DFT results

C4H5N3Te (P-1) was studied in rVV10 (remark: doubtful), where its electron effective mass m* equals 1.51 m_e.
Pb4Se3SnTe2 (I4mm) was studied in TASK, where its electron effective mass m* equals 0.28 m_e.
InS2Sb (C2/m) was studied in DFT (PBEsol) (remark: doubtful: the gap is so narrow that the bands may be inverted), where its electron effective mass m* equals 0.14 m_e.
Within r²SCAN+D3(BJ), CdO3Sn2 (Pmn21) is found to have an electron effective mass m* of 0.36 m_e.